Computed values

[LDA] rhombohedral CCrNNb (space group R3m): DOS within ~0.2 eV of EF = 0.604 states/eV per atom, Fermi velocity averaged over the Fermi surface = 2.509 10⁵ m/s, spin polarization near the Fermi level = 37.33 %, largest local magnetic moment (spin contribution) = 1.551 Bohr magnetons
[PBEsol] monoclinic lanthanum yttrium oxide (La3YO6) (space group Pm): mean atomic volume = 15.3 Å^3/atom